Computed values

Sr3Ca5 (R-3m) by DFT-HSE06 (remark: doubtful: it includes the strain energy of another functional's geometry) → formation enthalpy 0.02 eV per atom
Ca6SiGeO2 (Fm-3m) by DFT (LDA) → formation enthalpy -1.76 eV per atom
LaScGa2 (Fm-3m) by DFT-HSE06 (remark: doubtful: it includes the strain energy of another functional's geometry) → formation enthalpy -0.59 eV per atom
Cu2CdGeS3Se (Cm) by r2SCAN+rVV10 → formation enthalpy -0.53 eV per atom
CoCuInBi (Pmc21) by DFT-HSE06 (remark: doubtful: it includes the strain energy of another functional's geometry) → formation enthalpy 0.35 eV per atom
Nb3V3C4 (Amm2) by r2SCAN-L → formation enthalpy -0.21 eV per atom
MgZn3Cd6S2Te8 (P1) by DFT-PBEsol (remark: doubtful: it relaxed to a cell whose proportions differ from the given one's by over 8%) → formation enthalpy -0.47 eV per atom
SnGeSc4Te8 (C222) by DFT-r2SCAN → formation enthalpy -0.97 eV per atom